{"formula": "low-density amorphous InGaZnO₄ (4.75 g/cm³)", "case": "O atom (bonded to 2 In and 1 Zn; 3.29 Å from the defect) at an O vacancy holding two H (charge 0; as two H on metals; the missing O was bonded to 2 In, 1 Ga and 1 Zn; nearest metals Zn at 2.0 Å, Ga at 2.4 Å, In at 2.5 Å, In at 2.5 Å and Ga at 3.3 Å)", "xc": "HSE06 on r²SCAN geometries", "remark": "such values missed their lab check; a learned potential made the glass", "¹⁷O quadrupole coupling constant (C_Q) [MHz]": 5.20}